First-principles data

Formula & Symmetry & Functional & Calculated electronic band gap [eV] \\
\hline
InGaAlN$_3$ & P3m1, #156 & HSE06@PBE & 1.94 \\
Ba$_2$ZrPbO$_6$ & P4/mmm, #123 & DFT (PBEsol) & 0.15 \\